Simulation summary

Compound	Space group	Functional	Formation enthalpy [eV/atom]
CoPtAl2	P4/mmm	MACE-MPA-0 (machine-learned potential)	-0.8
Ca3ZnO4	Pmm2	DFT-PBEsol	-2.5
AgBiO2	R-3m	MACE-MPA-0 (machine-learned potential)	-0.9
Sc2InGaSe6	P-3m1	DFT-PBE	-0.9